Simulation summary

r²SCAN gives YPd6Si in #123 an electronic density of states near the Fermi level (within about 0.2 eV) of 0.347 states/eV per atom.
HISS gives Hf2Sn2O in #164 a volume per atom of 20 Å^3/atom.
SevenNet-0 (machine-learned potential) gives HgMoF6 in #166 a volume per atom of 23 Å^3/atom.
r²SCAN predicts that Cs2WO2S2 in #15 (biaxially strained by -2.25% in the (001) plane, cell otherwise fixed) has a static ε_r of 6.